Simulation summary

Within LAK on r2SCAN geometries, an O atom (bonded to 2 In and 1 Zn; 3.57 Å from the defect) at interstitial H (charge -1; as H on metal; nearest metals In at 1.8 Å, Ga at 3.0 Å, Ga at 3.0 Å, In at 3.0 Å and Zn at 3.1 Å) in amorphous InGaZnO4 of low density (4.75 g/cm³) (remark: such values missed their lab check; a learned potential made the glass; usually not the lowest form at this charge) is found to have a nuclear quadrupole coupling constant C_Q of ¹⁷O of 3.99 MHz.